Simulation summary

Ta3Co3Rh2 (space group Amm2, No. 38) by r2SCAN => V/N 13.8 Å3/atom
ScCu4Au (space group F-43m) by r2SCAN => calculated Eg 0.00 eV
B4N3As (space group P3m1, No. 156), -1.2% isotropic strain within the (0001) plane by r2SCAN => V/N 7.4 Å3/atom
ordered Cs0.5Na0.5H (space group R3m, No. 160) by PBEsol+D4 (remark: without LO-TO splitting) => maximum zone-center phonon frequency (no LO-TO splitting) 812 1/cm
ScYN2 (space group P4mm) by HSE06 => calculated Eg 1.00 eV
ZrTaN (space group P4/nmm, No. 129) by r2SCAN+rVV10+SOC => V/N 14.3 Å3/atom
YZn3Sb3 (space group P6_3/mmc, No. 194) by PBEsol => softest optical mode frequency at q = 0 (negative if unstable) -47.45 1/cm
Hf3PtS3Se5 (space group P3m1, No. 156), -1% isotropic strain within the (0001) plane by HISS+SOC => calculated lowest direct bandgap 1.759 eV